Formula & Space group & Case & Method & Remark & Result \\
\hline
Cd4HgSeTe4 & Imm2 & (100) surface, 4.5 Å film & HSEsol & - & computed smallest valence-to-conduction band gap at the same k-point 2.510 eV \\
TaRu$_3$Al$_2$ & P4/mmm & hafnium-on-tantalum substitution, 1 in 4 & hybrid DFT (HSE06) & - & D(E) averaged from about 0.4 eV below to about 0.4 eV above E$_F$ 0.268 states/eV per atom \\
CaIrB(100) surface & C2/m & 7.0 Å film & DFT (r2SCAN) & - & D(E) averaged from about 0.2 eV below to about 0.2 eV above E$_F$ 0.615 states/eV per atom \\
RuIr$_4$(10-11) surface & R-3m & 9.3 Å film & DFT (PBEsol) & - & work function φ 5.31 eV \\
Ba$_2$AuP(11-20) surface & R3m & 4.6 Å film & DFT (PBEsol) & - & surface energy γ 0.53 J/m^2 \\
K$_4$ThO$_4$(010) surface & C2/m & 5.6 Å film & DFT (PBEsol) & - & computed band gap 0.60 eV \\
Ca$_2$PbI$_6$ & P-31m & neutral vacancy on the calcium sublattice, 27-atom cell, from the pure elements & rVV10 & - & E$_{form}$ 6.40 eV \\
Ta$_3$NbCr$_3$ & P-6m2 & - & HISS & - & average volume per atom 15.2 Å^3/atom \\
ScPd$_{14}$Zn & P4/mmm & - & MS-PBEl & - & D(E) averaged from about 0.4 eV below to about 0.4 eV above E$_F$ 1.100 states/eV per atom \\
Ta$_2$MoSi$_2$(100) surface & P4/mbm & 13.1 Å film & DFT (r2SCAN) & - & D(E) averaged from about 0.2 eV below to about 0.2 eV above E$_F$ 0.427 states/eV per atom \\
Ru4RhNi3 & Imm2 & - & DFT (r2SCAN) & - & D(E) averaged from about 0.4 eV below to about 0.4 eV above E$_F$ 1.276 states/eV per atom \\
Cs4TeHI & I4mm & neutral Cs vacancy (next to 1 H), 35-atom cell & DFT (PBEsol) & doubtful & cell spin magnetic moment 0.494 μB; maximum atom-resolved spin moment 0.116 μB \\